DFT results

Within derived from perturbation theory for the dielectric response (r²SCAN), lead sulphide (#62) is found to have a birefringence within the layers of 0.119.
LiAu(OH)2 (Pccm) was studied in derived from perturbation theory for the dielectric response (r²SCAN), where its birefringence within the layers equals 0.448.
calcium chlorite (#68) was studied in derived from perturbation theory for the dielectric response (r²SCAN), where its birefringence within the layers equals 0.001.
Within derived from perturbation theory for the dielectric response (r²SCAN), AuCuH2Se2 (#13) is found to have a birefringence within the layers of 0.494.
Within derived from perturbation theory for the dielectric response (r²SCAN), gallium monosulfide (#12) is found to have a birefringence within the layers of 0.188.
Within derived from perturbation theory for the dielectric response (r²SCAN), alpha-hafnium nitride iodide is found to have a birefringence within the layers of 0.289.
GaInS2 (#8) was studied in derived from perturbation theory for the dielectric response (r²SCAN), where its birefringence within the layers equals 0.326.
Within derived from perturbation theory for the dielectric response (r²SCAN), magnesium chlorite (#68) is found to have a birefringence within the layers of 0.044.
LiAu2PS4 (I222) was studied in derived from perturbation theory for the dielectric response (r²SCAN), where its birefringence within the layers equals 0.361.
FGaTe (#58) was studied in derived from perturbation theory for the dielectric response (r²SCAN), where its birefringence within the layers equals 0.382.